Calculated properties

Within r2SCAN, monoclinic FO₃PSr (P2₁/c) (evaluated at temperature T = 600 K) is found to have a lattice contribution to the thermal conductivity of 1.3 W/(m·K), a lattice thermal conductivity without isotope scattering of 1.3 W/(m·K), a phonon thermal diffusivity of 0.49 mm²/s and an anharmonic phonon line width in % of frequency (heat-capacity-weighted average) of 4.3.